Computed values

1. MgCo6Si6 in P6/mmm: PET-OMat-S (machine-learned potential) incompressibility 184 GPa
2. Pb2GeSiO8 in P3: PBEsol theoretical band-gap energy 1.3 eV
3. PdSe2 in P63/mmc, at 3 GPa: PBE electronic density of states near the Fermi level (within about 0.2 eV) 0.572 states/eV per atom
4. Eu6Pt13Al4 in Im-3m: PBE+U magnetic moment 1.8 μB/atom
5. CdZnGe2O6 in R3: HSE06@PBE theoretical band-gap energy 3.6 eV
6. SnCdS2 in P4/mmm: r2SCAN enthalpy of formation -0.5 eV atom⁻¹
7. ordered Sn0.5Si0.5Se2 in Cmmm: PBE mean atomic volume 25 Å^3/atom
8. VMoC2 in R-3m: PBEsol mean atomic volume 9 Å^3/atom